Calculated properties

TaNbRu6 in I4/mmm
functional: DFT-HSE06
DOS near E_F (about ±0.4 eV): 0.873 states/eV per atom

Hf6Zr2N in Fm-3m, (1 1 1) face, 15.4 Å film
functional: MACE-MPA-0 (machine-learned potential)
surface energy per unit area: 1.5 J/m2

Hf4SeS in P-6m2, N substituting for S, 1 in 4
functional: DFT-r2SCAN
cell length a: 3.394 Å
lattice parameter c: 11.82 Å
⟨d_NN⟩ (dopant site, 6-fold coordination): 2.454 Å
volumetric strain based on volume per atom: -2.287 %

Zr2Ti3N5 in Immm
functional: DFT-r2SCAN
cell length a: 3.104 Å
unit-cell parameter b: 4.407 Å
lattice parameter c: 15.51 Å
mass density: 6.198 g/cm^3
mean nearest-neighbour (NN) spacing: 2.166 Å
shortest interatomic contact: 2.116 Å

Y5Sc4Rh4 in I4/m, (1 0 1) face, 11.8 Å film
functional: PET-OMat-S (machine-learned potential)
surface energy per unit area: 0.9 J/m2

RbKCd2As2 in P-3m1
functional: DFT-PBEsol
E_f: -0.4 eV/atom

CrRh2 in I41/amd, (0 0 1) face, 11.3 Å film
functional: PBEsol+DMFT
calculated electronic band gap: 0.0 eV

Ta4Mo2RuCo in R-3m, W substituting for Mo, 1 in 8
functional: MACE-MPA-0 (machine-learned potential)
substitution energy: 0.4 eV

alpha-tungsten diphosphide, neutral phosphorus antisite on the tungsten site, 36-atom cell
functional: DFT-r2SCAN
remark: doubtful: the average over energy may be far from the value at the Fermi level itself, and can even change the other way
DOS near E_F (about ±0.4 eV): 0.275 states/eV per atom

TaPtAl in F-43m
functional: DFT-PBEsol
polycrystalline longitudinal elastic wave velocity v_l: 4.942 km s⁻¹
isotropic aggregate V_S: 2.611 km s⁻¹
θ_D from elastic constants: 331.0 K

T′-lanthanum copper oxide, bromine substitutional on oxygen (4-fold site), 5% Br
functional: optPBE-vdW
DOS near E_F (about ±0.4 eV): 0.121 states/eV per atom

In2GeTe6 in C2/c
functional: DFT-HSE06
remark: doubtful: it includes the strain energy of another functional's geometry
E_f: -0.2 eV/atom

AgAl6 in R-3m, Li substituting for Ag, 1 in 4
functional: SOGGA
DOS near E_F (about ±0.4 eV): 0.345 states/eV per atom

MgTl2Cl4 in C2/m, (100) surface, 11.6 Å film
functional: DFT-r2SCAN
electron affinity (EA): 2.9 eV

AcSCl in F-43m, (1 1 0) face, 7.4 Å film
functional: HISS
E_vac − E_VBM: 5.7 eV

TiAu2 in I4/mmm, (1 0 1) face, 6.3 Å film
functional: DFT-r2SCAN
surface energy per unit area: 1.9 J/m2

Li2TeI6 in R-3, 2D form, 1 layer
functional: HSE12s
electron affinity (EA): 4.1 eV

TiTaSn, (001) slab, about 7 Å thick, with Al for the outermost Sn
functional: vdW-DF2
DOS near E_F (about ±0.2 eV): 1.448 states/eV per atom

SrPtH4 in Immm, (0 0 1) face, 7.0 Å film
functional: DFT-r2SCAN
calculated direct band gap: 2.422 eV

Pd2Ga2Al in P-3m1, (11-20) surface, 8.4 Å film
functional: r2SCAN+rVV10
remark: doubtful
DOS near E_F (about ±0.2 eV): 0.378 states/eV per atom

germanium(II) telluride (GeTe), neutral germanium antisite on the tellurium site in a sheet, 32-atom cell, Te-rich
functional: DFT-HSE06
remark: doubtful: it includes the strain energy of another functional's geometry
defect formation enthalpy ΔH_f: 1.7 eV

CdHg3S2Te2 in Amm2
functional: DFT-r2SCAN
E_f: -0.3 eV/atom

Ca2Pd2Bi, (100) slab, about 8 Å thick (on the ordered crystal's own axes), with Ba for the outermost Ca
functional: DFT-PBEsol
workfunction: 2.1 eV

Mo3W3Ir4Ni2 in Imm2
functional: DFT-PBEsol
E_f: -0.1 eV/atom

TaFePt2 in I4/mmm, neutral Fe vacancy, 36-atom cell, from the pure elements
functional: DFT-PBEsol
defect formation enthalpy ΔH_f: 1.1 eV

Ta2Al in I4/mcm
functional: DFT-r2SCAN
cell length a: 6.334 Å
lattice parameter c: 5.110 Å
mass density: 12.60 g/cm^3
mean nearest-neighbour (NN) spacing: 2.658 Å
shortest interatomic contact: 2.555 Å
observed: Ta2Al (P42/mnm): density = 12.774 g/cm³ (X-ray)

InSb3S6 in Cmc21, 2D form, 2 layers
functional: HSE06+D3
calculated direct band gap: 2.125 eV

BaZnSn2 in Cmcm
functional: mBEEF
calculated electronic band gap: 0.0 eV

Ba3SiCl2 in Immm, Te substituting for Cl, 1 in 10
functional: DFT-r2SCAN
substitution energy: 0.9 eV

CoSi4 in P3121, Ir substituting for Co, 1 in 6
functional: DFT-PBEsol
DOS near E_F (about ±0.4 eV): 0.236 states/eV per atom

WSTe, 2D form
functional: DFT-r2SCAN
E_vac − E_VBM: 5.1 eV

CrIr3 in Pm-3m
functional: DFT-r2SCAN
cell length a: 3.807 Å
mass density: 18.92 g/cm^3
mean nearest-neighbour (NN) spacing: 2.692 Å
average bond length from Ir to its 12 closest atoms: 2.692 Å
observed: a = 3.801 Å (α', ordered Cu3Au type)